reaction Al(EtCp)(CH3)2* → Al(CH3)2* + (EtCp)* on Al/Ru-terminated RuAl(110) by harmonic transition-state theory on RPBE//rev-vdW-DF2 (remark: an adsorbate's ring lies on the surface, and has nearly left its metal; further bonds break past the saddle) -> log₁₀ of the forward rate constant kf (s⁻¹) at 200 °C 13.0, log₁₀ of the forward rate constant kf (s⁻¹) at 300 °C 13.1, log₁₀ of the forward rate constant kf (s⁻¹) at 400 °C 13.1
amorphous Na2Si2O5, reaction Na-O + HF → Na-F + H-O of one molecule with one Na-O bond, at one 2.2 Å bond picked for a low transition state and for a low product, with the attacked Na bonded to 3 O, and the leaving O to 1 Si and 2 Na at angles of 87° and 145° to the bond by rev-vdW-DF2 on r²SCAN+rVV10 geometries (remark: the same calculation in r2SCAN+rVV10 missed its lab check on reaction energies; a learned potential made the glass; other bonds change too; the search is unsure in glasses with a metal; the molecule falls apart with no barrier) -> product-state energy with the free molecule plus empty glass as the zero of energy (negative = more stable) -1.89 eV
hexagonal MoTe₂, substitutional Ca on the Mo site (CaMo) by r²SCAN+rVV10 with HSE06 band edges -> zero-phonon energy for hole capture at a centre of charge -2 0.86 eV, Franck–Condon shift for hole capture at charge -2 0.04 eV, luminescence band width at room temperature for capture of a hole by the defect with charge -2 0.11 eV
C on As's site with added H near the interface of Al2O3 on As-terminated In0.5Ga0.5As(001), 3.8 Å below the upper Al₂O₃/As-terminated In₀.₅Ga₀.₅As(001) interface (interface 1), in the In₀.₅Ga₀.₅As by HSE06 hybrid DFT (remark: one site in one model; not checked against measurements) -> dissociation energy for release of a free H atom, defect charge q = -1 in both initial and final states 2.28 eV, energy gain upon attaching an isolated hydrogen atom with the electron chemical potential at the VBM of In₀.₅Ga₀.₅As 3.40 eV, energy released on binding a free H atom with the Fermi level in the middle of the In₀.₅Ga₀.₅As band gap 3.14 eV, Eb vs. free H atom (EF = Ec of In₀.₅Ga₀.₅As, > 0 if bound) 2.88 eV
stack of HfO₂ (monoclinic, (010) orientation) between TiN(001) electrodes with its oxygen content raised by 3.7 atoms/nm², N atom (bonded to 5 Ti at 2.04 to 2.11 Å; 2.2 Å from the defect's centre; 4.2 Å into the electrode from the electrode's other outer plane) at a Ti vacancy (4.2 Å into the electrode from the electrode's outer plane) in a stack by LAK ΔSCF on r²SCAN geometries (remark: atoms' shifts narrowly missed their lab check; one small model of the interface) -> change in the same atom's N 1s binding energy on introducing the defect -0.61 eV
elementary step Si₂H₆* → SiH₃SiH₂* + H* on I-covered Mo(321) with 6.3 preadsorbed I atoms per nm², 1.11 nm² surface supercell by rev-vdW-DF2 (remark: this method missed its lab check on clean surfaces' barriers; the layer rearranges into a higher form than its reference, and a lower one may exist; an adsorbate has partly split; an adsorbed state may be short-lived; it may split as it lands; the saddle is mainly another motion than the bond's breaking) -> reaction barrier measured from the adsorbed reactant 0.15 eV
rutile-type TiO₂ with 1 In and 1 V substituted on the Ti sublattice per 16-formula-unit cell, lowest-energy config. found, stress = 0, SG Cm, ideal rutile axes, a ≤ b by DFT-LDA (remark: the same calculation in PBEsol on the r2SCAN+rVV10 structure missed its lab check) -> ε∞,aa 7.19, relative permittivity at optical frequencies for E ∥ b 7.19, optical-frequency dielectric constant for E ∥ c 8.40
monoclinic O₂Zr [P2₁/c], substitutional Cr on the Zr site (CrZr), charge -2, spin 2, about C1 symmetry, nucleus: O with 1 Cr at 2.12 Å and 3 Zr at 2.14 to 2.25 Å, 2.12 Å from the atom with the most spin by r²SCAN on HSE06 geometries -> electric quadrupole interaction constant eQV_zz/h of O-17 -1.05 MHz, spin density integrated over the atom's Voronoi cell 0.024 electrons
β-Si₃N₄(0001) (6.0 NH₂/nm², 6.0 NH/nm²), Fe atom (in C4FeO4; bonded to 4 C, and to N of the surface) of the adsorbed product of the step Fe(CO)5 → Fe(CO)4* + CO, adsorption density 0.67 nm⁻² by HSE06 ΔSCF on r²SCAN+rVV10 geometries (remark: not checked against measurements; the product may have lower forms; less sure, as electrons probably drifted into a level that the hole pulls down; less sure for a transition metal in a compound) -> ΔBE(Fe 2p3/2) vs. gas-phase Fe(CO)₅ (reference Fe bonded to 5 C) -2.95 eV
gallium nitride GaN, substitutional Fe on the Ga site adjacent to substitutional Be on the Ga site (FeGa–BeGa), charge -1, spin 5/2, about C1 symmetry, nucleus: Ga with 4 N at 1.94 to 1.96 Å, 3.21 Å from the atom with the most spin, mean of 2 alike by PBEsol on HSE06 geometries (remark: the isotropic part lacks core polarization) -> isotropic hyperfine parameter a(⁶⁹Ga) 9.58 MHz, dipolar hyperfine coupling T(⁶⁹Ga) (A∥ = A_iso + 2T) 1.07 MHz
a-In-Sn-O (In:Sn = 9:1) containing an H_i defect, charge -1, H bonded to an O whose In neighbours lie at 2.20, 2.26, 2.35 Å, next O at 1.68 Å from the H by r2SCAN meta-GGA (remark: a learned potential made the glass; this method's wavenumbers just missed their lab check) -> O-H stretching frequency in the harmonic approximation 3012 cm⁻¹, r(O–H) 1.001 angstrom, Bader atomic charge of H 0.60 e
H-covered Si(001)-2×1, loss peak (mostly the Si-H stretch of SiH2 bonded to two Si) in the infrared difference spectrum (after less before, reacting groups only, field normal to the surface, 20 cm-1 line width) of the step H* + H* → H2(g) (with one atom from each of two neighbouring top atoms that aren't dimerised (SiH-H and SiH-H); each site atom also has an outer H), 2.4 nm² cell by r²SCAN+rVV10 (remark: not checked against measurements; the product may have lower forms) -> IR int. loss (normalized per cell, height-matched single line) 16 km/mol
reaction Ru(C6H6)(chd)* + O* → Ru(cyclo[CCHCHCHCHCH])(chd)* + OH* on Ru(0001) precovered with 7.5 O per nm², 1.59 nm² cell, chd: 1,3-cyclohexadiene by rev-vdW-DF2 (remark: a lower path, on which other bonds change too, may exist) -> length of the breaking C-H bond in the transition state 1.40 angstrom, length of the forming H-O bond in the transition state 1.29 angstrom, abs(ν_imag) at the TS, rigid slab 1445 cm⁻¹, net atomic Bader charges summed over the adsorbate in the transition state -0.37 e, ZPE correction to the forward barrier -0.12 eV
dimerized diamond(100)-(2×1) surface with a full monolayer of F, one per dimer atom, etch step (*C)2CF2 + H(g) → (*C)CHF2 + *C• (H• breaking the C-C back bond; once the site has reacted with 1 F2), surface unit cell of 1.01 nm² by transition-state theory on ωB97M-V//r²SCAN+rVV10 with a CCSD(T) cluster correction (remark: this method missed its lab check on barriers; semilocal DFT tends to lower or remove radicals' barriers) -> log10 of the reaction rate per free site (s⁻¹) from the gas at 1 Torr and 25 °C -25.7, log10 of the reaction rate per free site (s⁻¹) from the gas at 1 Torr and 250 °C -12.6, log10 of the reaction rate per free site (s⁻¹) from the gas at 1 Torr and 600 °C -5.6
thermal ALD of MoSi2 on Si-terminated hexagonal MoSi2(10-11) from MoO2Br2, then Si2Cl6, then H2, doses: 10 Pa for 2 s then 100 Pa for 10 s then 100 Pa for 10 s, with 5 s purges by a mean-field microkinetic model on optB88-vdW//rev-vdW-DF2 (worse than guessing on published processes) (remark: this model missed its lab check; some by-products' volatility is assumed; saturation is unsure, as dense layers rebuild the surface; no growth of MoSi2, with solid SiO2 favoured; that may be false, as this functional puts deposition too far uphill) -> net growth per cycle (GPC) of Mo at 100 °C 0.00 atoms/nm², net growth per cycle (GPC) of Si at 100 °C 0.00 atoms/nm², net growth per cycle (GPC) of Mo at 300 °C 0.010 atoms/nm², net growth per cycle (GPC) of Si at 300 °C 0.0081 atoms/nm², net growth per cycle (GPC) of Mo at 400 °C 0.00 atoms/nm², net growth per cycle (GPC) of Si at 400 °C 0.0058 atoms/nm²
H at an interstitial site in amorphous In-Ga-Zn oxide (In:Ga:Zn = 2:3:1 at. ratio), simulation cell of 174 atoms, sample ID 5 by r²SCAN + transition-state theory (remark: a learned potential made the glass; the activation energy is too high, to judge by measurements) -> log10 of the pre-exponential factor of the diffusion coefficient in cm²/s, q = +1, from 100 to 400 °C -1.4
AlN(101̄0) with one NH₂ on each surface Al atom and one H on each surface N atom, surface N atom (bonded to 2 H and Al, and to Ti of the adsorbate; 0.1 Å above the adsorbate-free surface's top heavy atom) beside the adsorbed product of the step N-H* + TiCl4 → N-TiCl3* + HCl, adsorption density 1.08 nm⁻² by PBEsol ΔSCF on r²SCAN+rVV10 geometries (remark: its lab check passed, but had no case like this; the product may have lower forms) -> N 1s binding energy (referenced to the vacuum level of the adsorbate-free surface, calibrated to one measured line) 402.31 eV, N 1s relative binding energy (substrate line set to zero) 1.37 eV
reaction AlH3(N(CH3)3)* → AlH2(N(CH3)3)* + H* on Al/Sc-terminated Al3Sc(111) precovered with 2.5 (MeCp) per nm², 2.03 nm² surface supercell by harmonic transition-state theory on RPBE//rev-vdW-DF2 (remark: the surface itself rearranges; the layer rearranges into a higher form than its reference, and a lower one may exist; it may split as it lands; may include a further rebuilding of the surface; may be too fast, as any rise to the separated fragments isn't counted; the reactant is unbound in this method, so this means little) -> log₁₀ of the forward rate constant kf (s⁻¹) at 200 °C 7.5, log₁₀ of the forward rate constant kf (s⁻¹) at 300 °C 8.3, log₁₀ of the forward rate constant kf (s⁻¹) at 400 °C 8.9
monoclinic HfO₂ [P2₁/c], substitutional W on the Hf site adjacent to substitutional C on the O site (WHf–CO), charge +1, spin 1/2, on the O site with 4 Hf at a mean 2.20 Å, about C1 symmetry, nucleus: O with 3 Hf at 2.03 to 2.14 Å, 2.9 Å from the atom with the most spin by HSE06 hybrid DFT (remark: this charge is never the stable one) -> Fermi contact hyperfine coupling a_iso of ¹⁷O -7.08 MHz, ¹⁷O anisotropic HFCC A_aniso (A∥ = A_iso + 2A_aniso) -3.52 MHz, electric quadrupole interaction constant eQV_zz/h of O-17 -0.63 MHz, asymmetry parameter of the electric-field-gradient (EFG) tensor 0.24, spin density integrated over the atom's Voronoi cell 0.024 electrons, s-orbital spin population in the atom's PAW sphere 0.001 electrons
reaction Co(tmeda)Cl2* → CoCl2* + tmeda* on Co/Si-terminated CoSi2(110), tmeda: tetramethylethylenediamine by RPBE//rev-vdW-DF2 (remark: the path may rise further; only an estimate, as no saddle converged) -> reaction barrier measured from the adsorbed reactant 0.30 eV, transition-state energy referenced to the vapor-phase reactant 0.24 eV
an adlayer of NO on Al/Cu-terminated η2-CuAl(001) (axes b < c < a), 1.23 nm² cell by RPBE//rev-vdW-DF2 (remark: not checked against measurements; the surface itself rearranges) -> average chemisorption or physisorption energy per adsorbate at 4.1 per nm², negative if bound -1.81 eV
twofold-coordinated N with a dangling bond (bonded to two Si) near Si₃N₄/GaN interfaces on polar GaN faces, 3.3 Å into the amorphous Si3N4 from interface 1, the Ga face, (0001), of GaN against Si3N4, total charge 0, reaction: N• + H2 → N-H + H by RPBE (remark: one path at one site in one model; not checked against measurements) -> Ea (forward) 0.15 eV, activation energy of the reverse reaction 0.48 eV, EFS − EIS -0.33 eV
ordered Hf₀.₅Zr₀.₅O₂ [Pc], native O interstitial adjacent to substitutional W on the Hf site (Oᵢ–W(Hf)), polar orthorhombic phase, Hf and Zr in alternate (001) planes, charge -2, spin 1, about C1 symmetry, nucleus: Hf with 7 O at 2.04 to 2.25 Å, 3.59 Å from the atom with the most spin by r²SCAN on HSE06 geometries (remark: hardly checked against measurements for such a metal; the isotropic part lacks core polarization) -> isotropic hyperfine coupling constant of ¹⁷⁷Hf 6.64 MHz, ¹⁷⁷Hf anisotropic hyperfine parameter b (A∥ = a + 2b) 0.37 MHz
Mn-on-Mo substitution at the tetragonal-MoSi₂(110)/3C-SiC(111) coincidence interface, Si-terminated on the SiC side, 0.71 nm² of interface per solute atom, surface cell ratio 4:9, relative rotation 0.1°, residual SiC strain -2% / -2.3% by DFT (PBEsol) (remark: the same calculation in r2SCAN missed its lab check; an idealized interface, with no sites tried inside the SiC; includes a transfer of charge that parted faces wouldn't have) -> free-surface minus interface segregation energy per solute atom (Rice-Wang, negative = embrittling), with the solute on the SiC fracture surface 2.30 eV
O-deficient Mg-doped monoclinic HfO₂ (P21/c), 3.12% of cations replaced by Mg, 1.56% of O sites vacant to balance the dopant and 1.56% more vacant and uncompensated, unstressed, disorder represented by a single Hf₃₁MgO₆₂ quasirandom cell by HSE06 on r²SCAN+rVV10 geometries (remark: not checked against measurements) -> calculated bandgap energy (counting any defect levels) 2.87 eV
the gas-phase dissociative ionization e⁻ + AlBr3(thf) → AlBr2(thf) + Br⁺ + 2 e⁻, thf: tetrahydrofuran by CCSD(T)//ωB97X-D3(BJ) (remark: not checked against measurements) -> 0 K thermochemical threshold energy 16.26 eV
c-BN, interstitial H atom adjacent to an interstitial H atom (Hᵢ–Hᵢ), charge 0, C3v symmetry, local vibrational mode: the 2nd highest of 3, mainly a stretch of B-H by HSE06 at r²SCAN's lattice -> harmonic vibrational frequency 3303 cm⁻¹
interstitial C near the interface of amorphous Al2O3 on amorphous InGa3Zn2O8, 0.8 Å into the amorphous InGa3Zn2O8 from interface 2, bonded to 1 Ga + 2 O at charge +2, bonded to 1 Ga + 1 In + 1 O at charge 0 by HISS (remark: one site in one model; a metastable level in HSE06; the glass itself may hold the carrier; the same calculation in HSE06 missed its lab check) -> +1/0 CTL referenced to the VBM of amorphous InGa₃Zn₂O₈ 3.56 eV
Ga-Zn-O in the amorphous phase (Ga:Zn at. ratio 1:2), O atom (bonded to 2 Ga and 1 Zn at 1.84 to 2.00 Å), melt-quench model no. 3, without defects by HSE06 on r²SCAN geometries (remark: such values missed their lab check; a learned potential made the glass) -> electric quadrupole coupling constant C_Q of the O-17 nucleus 5.79 MHz
the aqueous cleavage of the Sn-O bond of Sn(CH3)2(OH)-OSn(OH)2CH3 (a cluster model of a tin-oxo resist) by acid hydrolysis with H3O⁺, 3 further explicit waters, etchant at 1 mol/L, hydrolysis by LC-ωPBE-D3(BJ)/SMD//B3LYP-D4 (remark: this method missed its lab check; the change with temperature is unreliable; rough, as its top isn't a saddle; the metal has fewer neighbors than in many solids, so may react far more easily than its film; the metal may hold too few waters; ωB97M-V's barriers on metals are below measured ones; forms with a further bridge, which can be much lower, were left out) -> log10 of the per-bond transition state theory rate in s⁻¹ at 80 °C in 1 M etchant 8.0, log10 of the per-bond transition state theory rate in s⁻¹ at 160 °C in 1 M etchant 9.1
hafnon (HfO₄Si), substitutional Ti on the Hf site adjacent to substitutional F on the O site (TiHf–FO), charge 0, spin 1/2, about Cs symmetry, nucleus: O with 1 Si at 1.63 Å, 1 Ti at 2.11 Å and 1 Hf at 2.25 Å, 2.11 Å from the atom with the most spin, mean of 2 alike by r²SCAN on HSE06 geometries (remark: in a test radical the isotropic part was over 25% off the all-electron value) -> Fermi contact hyperfine coupling a_iso of ¹⁷O 5.32 MHz, ¹⁷O anisotropic HFCC A_aniso (A∥ = A_iso + 2A_aniso) -0.52 MHz
CuAu-type In₀.₅Ga₀.₅As, interstitial H atom adjacent to the In vacancy (Hᵢ–V(In)), In and Ga in alternate (001) planes (the real alloy is mostly random), charge -1, Cs symmetry, atom: the defect's H, with 1 As as neighbours by r2SCAN meta-GGA (remark: a nearby empty level may soften the modes too much) -> largest eigenvalue of the on-site force-constant matrix (all other atoms held fixed) 17.2 eV/Å², second-largest eigenvalue of the single-atom Hessian (all other atoms frozen) 1.23 eV/Å², smallest eigenvalue of the on-site force-constant matrix with all other atoms held fixed 0.92 eV/Å²